## MoW2Ge3Si3 (Fmm2, no. 42), Zn on the Si site (next to 1 Ge, 4 Mo, 4 Si and 1 W), 1 in 12
DFT-PBEsol results
remark: doubtful: it relaxed to a cell whose proportions differ from the given one's by over 8%
ΔE_sub: 1.12 eV

## CoFeNb10 (I4/mmm, no. 139)
MS0 results
calculated VBM–CBM gap: 0.00 eV

## SnGe3O8 (C2, no. 5), Bi on the Ge site (site 2 of 2), 1 in 6
DFT-HSE06 results
lattice constant a: 7.569 Å
b-axis length: 7.333 Å
lattice constant c: 7.823 Å
average nearest-neighbor distance at the 4-coordinate dopant site: 2.090 Å
relative change in volume per atom: 8.991 %

## Au6CaGe2 (P4/mmm, no. 123)
DFT (LDA) results
mean density of states in a window of roughly ±0.4 eV centred on E_F: 0.309 states/eV per atom

## Ag2Cu (P4/nmm), (110) surface, 8.0 Å film
DFT-PBEsol results
γ_surf: 1.24 J/m2

## Ta2PtS2Se4 (C2/m, no. 12), two-dimensional (2D) nanosheet, 2 layers
rev-vdW-DF2 results
remark: doubtful
work function: 5.39 eV

## (10-10)-oriented ZrMgSb2 surface (P-3m1, no. 164), 7.1 Å film
DFT-HSE06 results
calculated VBM–CBM gap: 0.24 eV

## (101)-oriented Au3TiMg2 surface (P4/mmm, no. 123), 12.1 Å film
DFT (LDA) results
magnetization M: 0.16 μB per atom

## MgGa3 (Pm-3m), (111) surface, 4.8 Å film
PET-OMAD-S (machine-learned potential) results
γ_surf: 0.53 J/m2

## paratellurite (tellurium dioxide), Bi on the Te site, 1 in 8
DFT-PBEsol results
remark: doubtful
total spin moment per cell: 0.498 μ_B
maximum local spin moment: 0.034 μ_B

## Ti5CrRh4 (P4/mmm), (110) surface, 4.2 Å film
DFT-HSE06 results
remark: doubtful
mean density of states in a window of roughly ±0.2 eV centred on E_F: 0.750 states/eV per atom

## SnHfS2Te2 (P-3m1, no. 164), neutral H interstitial, 24-atom cell
optB88-vdW results
mean density of states in a window of roughly ±0.4 eV centred on E_F: 0.284 states/eV per atom